Computed values

[r2SCAN+D3(BJ)] monoclinic AlGa2In2Sb5 [No. 8], Sn_In center (site 2 of 2), 1 of 6 replaced (remark: doubtful: it includes the strain energy of another functional's geometry): substitution energy = 1.06 eV
[DFT (r2SCAN)] orthorhombic titanium monosilicide (TiSi) [No. 65], Zr_Ti center, 1 of 16 replaced (remark: doubtful: it includes the strain energy of another functional's geometry): substitution energy = 0.20 eV
[MACE-MPA-0 (machine-learned potential)] tetragonal N5Ta4 [No. 87], O_N center (5-fold site), 1 of 20 replaced: substitution energy = -1.60 eV
[SevenNet-0 (machine-learned potential)] monoclinic C4GeSi3Sn2 [No. 8], N_C center (site 3 of 4), 1 of 12 replaced: substitution energy = -1.01 eV
[optB88-vdW] cubic trigermanium tetranitride (Ge3N4) [No. 220], C_N center, 1 of 16 replaced (remark: doubtful: it includes the strain energy of another functional's geometry): substitution energy = 2.27 eV
[PET-OMAD-S (machine-learned potential)] orthorhombic As2Ga3P [No. 44], Se_P center, 1 of 5 replaced: substitution energy = -0.15 eV
[DFT-LDA] trigonal Se6Sn2Ti [No. 164], Ga_Sn center, 1 of 8 replaced (remark: doubtful: it includes the strain energy of another functional's geometry): substitution energy = 0.10 eV
[DFT (PBEsol)] rhombohedral CGeSi2 [No. 160], Al_Si center (3-fold site), 1 of 14 replaced: substitution energy = -1.52 eV